AM05 predicts that a substitutional arsenic impurity at the sulfur site (AsS) in Hg3STe2 [No. 119] (1 in 5) (remark: doubtful) has a net spin magnetization integrated over the cell of 0.498 μB and a highest spin moment of any atom of 0.069 μB. DFT (PBEsol) gives a substitutional arsenic impurity at the tellurium site (AsTe) in CsNaHgTe2 [No. 12] (1 in 12) a net spin magnetization integrated over the cell of 1 μB and a highest spin moment of any atom of 0.386 μB. rev-vdW-DF2 gives a substitutional iodine impurity at the selenium site (ISe) (site 1 of 5) in Hf3ZrS3Se5 [No. 1] (1 in 10) (remark: doubtful) a net spin magnetization integrated over the cell of 0.308 μB and a highest spin moment of any atom of 0.058 μB. r2SCAN meta-GGA predicts that Nb substituting for In in zinc-blende InAs [F-43m] (25% Nb) has a net spin magnetization integrated over the cell of 1.938 μB and a highest spin moment of any atom of 1.283 μB. r2SCAN+rVV10 predicts that a neutral tantalum monovacancy (VTa) (6-fold site) in KTO (KTaO3) [No. 15] (40-atom cell) has a net spin magnetization integrated over the cell of 1 μB and a highest spin moment of any atom of 0.193 μB. r2SCAN meta-GGA predicts that N substituting for O (site 1 of 3) in MgO [Ibam] (1 in 24) has a net spin magnetization integrated over the cell of 1 μB and a highest spin moment of any atom of 0.668 μB. HSE06 hybrid DFT predicts that Sn substituting for Ti in Ti2V2GaS8 [Imm2] (1 in 4) (remark: doubtful: the run may have ended in a false, metastable or unconverged electronic or spin state) has a net spin magnetization integrated over the cell of 6 μB and a highest spin moment of any atom of 2.037 μB. r2SCAN meta-GGA predicts that Ge substituting for W (site 2 of 2) in monoclinic WO3 [P21/c] (1 in 8) has a net spin magnetization integrated over the cell of 2 μB and a highest spin moment of any atom of 0.715 μB.